* tetragonal Cu₂VSe₄ (space group P4̄2m): r²SCAN+rVV10 plasma frequency 2.17 eV, rms Fermi velocity ⟨v_F²⟩^(1/2) 2.29 ×10⁵ m/s, ρ0 × λ 27.0 ×10⁻¹⁶ Ω m², ħω_p,min 1.91 eV, highest plasma frequency ωp in any direction 2.29 eV, resistivity scaling figure of merit ρλ for the best axis 26.7 ×10⁻¹⁶ Ω m²
* trigonal NaSrVF₆ (space group P312): r²SCAN+U average partial charge on sodium by Bader partitioning 0.90 e, average partial charge on strontium by Bader partitioning 1.76 e, average partial charge on vanadium by Bader partitioning 2.13 e, average partial charge on fluorine by Bader partitioning -0.80 e
* AgScSbS4 (space group Imma): r2SCAN (remark: metallic, and in good metals electrons carry most of the heat) bulk-to-shear modulus ratio 3.15, longitudinal sound velocity vL 4.78 km s⁻¹, transverse speed of sound 2.26 km s⁻¹, average speed of sound 2.54 km s⁻¹, Debye temperature θD 268 K, theoretical minimum κL 0.65 W/m·K
* hexagonal MoMnGaC (space group P6₃mc): r2SCAN unscreened Drude plasma energy 2.96 eV, minimum unscreened ħω_p over polarizations 2.24 eV, lowest bulk plasmon energy 20.19 eV, fraction of incident sunlight absorbed by an opaque specimen 46 %, visible transmittance T_vis at a film thickness of 10 nm 21 %, spectral width of the hyperbolic regime 0.00 eV
* monoclinic Pd₅Sn₇ (space group C2): r2SCAN average partial charge on palladium by Bader partitioning -0.66 e, average partial charge on tin by Bader partitioning 0.47 e
* PdPt2In4 (space group R-3m): r2SCAN bulk modulus 104 GPa
* SrNi2Ir (space group R-3m): r2SCAN Sr 4d partial density of states at the Fermi level per eV per Sr atom 0.11, Ni 3d partial density of states at the Fermi level per eV per Ni atom 1.42, Ir 5d partial density of states at the Fermi level per eV per Ir atom 1.88
* orthorhombic KCuF₅ (space group Imma): r2SCAN ΔE to next VB (same spin) 0.00 eV
* tetragonal Ni₄Pd₄Cu₅ (space group I4/m): r2SCAN saturation magnetisation μ_0M_s 0.26 T, DOS spin polarization at EF -65 %
* orthorhombic Ba₄Pd₃Ge (space group Pmm2): r2SCAN unscreened Drude plasma energy 2.08 eV, minimum unscreened ħω_p over polarizations 1.14 eV, lowest bulk plasmon energy 6.51 eV, fraction of incident sunlight absorbed by an opaque specimen 55 %, visible transmittance T_vis at a film thickness of 10 nm 34 %, spectral width of the hyperbolic regime 0.00 eV
* hexagonal ordered ScGa₁.₅Al₀.₅ (space group P6₃/mmc): r2SCAN reflectance at 450 nm 58 %, reflectance at 550 nm 54 %, reflectance at 633 nm 56 %, reflectance at 650 nm 56 %
* orthorhombic SrIrGa₂ (space group Pmmn): r2SCAN wavelength of the dip in R(λ) 440 nm, R at the reflectance dip 40 %
* Li2CrF6 (space group P21/c): HSE06 largest magnitude of the magnetisation integrated over one Cr-centred atomic sphere 1.64 μ_B
* hexagonal Tm₅NiPb₃ (space group P6₃/mcm): r2SCAN DOS(EF) (with SOC) 0.71 per eV per atom
* Ta5VW6 (space group Immm): r2SCAN reflectance at 450 nm 51 %, reflectance at 550 nm 51 %, reflectance at 633 nm 54 %, reflectance at 650 nm 56 %
* cubic Ir₂FeGa (space group Fm3̄m): r²SCAN + spin-orbit coupling spin magnetization 0.97 T
* orthorhombic TaNbVMo (space group Imm2): r2SCAN dNN(V–Mo) 2.66 Å, dNN(Nb–Mo) 2.73 Å, dNN(Ta–Mo) 2.76 Å
* triclinic CsCu₂SnCl₈ (space group P1̄): r²SCAN+rVV10 distance to the convex hull 75 meV atom⁻¹, atomization energy per atom 3.11 eV/atom, calculated density 3.59 g/cm^3, E_form (SOC) -1.189 eV/atom
* triclinic AsTeSe₂ (space group P1): r²SCAN+rVV10 effective mass of electrons at an angle of 11° to the crystallographic b axis 0.39 mₑ, effective electron mass at 19° to the [111̄] direction 1.4 mₑ, effective electron mass at 26° to the [101] direction 3.5 mₑ
* EuNi(OH)2Cl2 (space group P3m1): HSE06 calculated minimum vertical gap between the valence and conduction bands 0.86 eV
* orthorhombic NaH₄I (space group Immm): r²SCAN+rVV10 average partial charge on sodium by Bader partitioning 0.87 e, average partial charge on hydrogen by Bader partitioning -0.01 e, average partial charge on iodine by Bader partitioning -0.84 e
* triclinic C₂₂H₁₉NOSe (space group P1): r²SCAN+rVV10 shifted to the HSE06 gap n(589 nm) nearly ⊥ bc 1.85, index of refraction at 589 nm along a principal axis tilted 50° from b 1.92, RI at 589 nm (37° from the c axis) 2.00
* tetragonal RbAcNb₂O₇ (space group P4/mmm): r2SCAN distance to the convex hull 3 meV atom⁻¹, atomization energy per atom 6.47 eV/atom, calculated density 5.89 g/cm^3, E_form (SOC) -3.102 eV/atom
* orthorhombic Ca₅YAg₆ (space group Cmmm): r2SCAN D(EF) 0.74 per eV per atom